We ran DFT (r2SCAN) on CaMgCd2O4 (Cmmm) and found that its energy relative to the composition-weighted average of CaMg3O4 and CaCd3O4 in their Cmmm forms is 26.63 meV/atom.